Computed values

| formula | symmetry | functional | other spins edge below the valence band top [eV] | other spins edge above the conduction band bottom [eV] |
|---|---|---|---|---|
| Ag3FeF7 | Cm, monoclinic | r2SCAN+U | 0.31 | 1.95 |
| Na2Cu(SeO4)2 | P-1 | r2SCAN+U | 0.35 | 1.41 |
| C12H8N2O9P2VZn2 | P-1, triclinic | r2SCAN+rVV10 | 1.44 | 0.00 |
| Cs2AgCl2F2 | Cmce, orthorhombic | r2SCAN+rVV10 | 0.91 | 3.73 |
| K3ReClF6 | P4/mbm, tetragonal | r2SCAN | 2.15 | 1.45 |
| MnF5 | Pbcm, orthorhombic | r2SCAN+U+rVV10 | 0.57 | 2.05 |
| CuMn2(PO4)3 | P-1, triclinic | r2SCAN+U | 0.57 | 0.35 |
| NiB12H12 | C2/c | r2SCAN+rVV10 | 0.26 | 3.70 |
| Mg2CrSbO6 | P21/m, monoclinic | r2SCAN+U | 1.21 | 0.04 |
| CrTi3Sn2(PO4)6 | R3, rhombohedral | r2SCAN+U | 2.54 | 0.26 |
| Mg2VWO6 | P1 | r2SCAN+U | 2.74 | 0.82 |
| MgNiCoF6 | P-31c, trigonal | r2SCAN+U | 0.69 | 0.17 |
| KSn2VCl8 | P-1, triclinic | r2SCAN+U+rVV10 | 0.30 | 1.22 |
| Ga2PaBr6 | R-3, rhombohedral | r2SCAN+rVV10 | 1.67 | 0.44 |
| Ba2Ni3Fe8Sb2O22 | C2/m | r2SCAN+U | 0.41 | 0.62 |
| Na2Cu(C5O5)2·6H2O | P-1, triclinic | r2SCAN+rVV10 | 0.01 | 0.62 |
| RbPb2NpBr8 | P2/m, monoclinic | r2SCAN+U | 0.90 | 0.03 |
| Rb2MnCr2Se6 | C2/m, monoclinic | r2SCAN+rVV10 | 0.14 | 0.73 |
| K2HgPu3O12 | P-1, triclinic | r2SCAN+U | 0.06 | 0.15 |
| SnV2(PO4)3 | C2, monoclinic | r2SCAN+U | 1.30 | 0.90 |
| KPuO(AsO4) | C2/c | r2SCAN+U | 1.27 | 1.47 |
| Rb2KCrBr6 | P21/c, monoclinic | r2SCAN+U+rVV10 | 0.00 | 1.56 |
| C14H20N2NiO8S2 | P-1 | r2SCAN+rVV10 | 0.28 | 0.01 |
| K3CoO3 | P63/m | r2SCAN+U | 0.61 | 0.10 |